DFT results

crystal; space group; method; remark; lowest zone-centre optic mode frequency (negative when imaginary) [cm-1]
Cr4Mg2CAs; P-3m1; r2SCAN; doubtful; 35.62
TaF3Cl; Pm-3m; PET-OMat-S (machine-learned potential); -; -118.2
Ba6CdAu; I4/mmm; PBEsol; -; 30.22
ZrNi2Ge3; I4/mmm; PET-OMat-S (machine-learned potential); -; 58.24
Pb2CdO3; I4/mmm; PBEsol; -; -90.77
LuNiIn2; Cmcm; PET-OMat-S (machine-learned potential); -; 65.69
WAu5; Cmmm; HSE06; -; 58.13
Nb2Ru; P-3m1; MACE-MPA-0 (machine-learned potential); -; 143.9
Hf5Al2N3; R-3m; PET-MAD-S 1.6 (machine-learned potential); -; 54.22
Rb3SbSeTe3; R3m; PET-OMat-S (machine-learned potential); -; 37.24
ordered Cd2Sn0.5Si0.5O4; P2/m; SevenNet-l3i5+D3(BJ) (machine-learned potential); -; -139.2
Fe5Co3PtNi; P4mm; MACE-MPA-0 (machine-learned potential); doubtful: it relaxed to a cell whose proportions differ from the given one's by over 8%; 65.28
ScIrCo2; P4/mmm; PBEsol; -; 108.6
Nb8Ni3Ru; C2/m; PBEsol; -; 89.43
CsAg2TlSe2; P-3m1; GAM; -; 20.41
Cu6SnTeS8; F-43m; MACE-MPA-0 (machine-learned potential); -; 25.90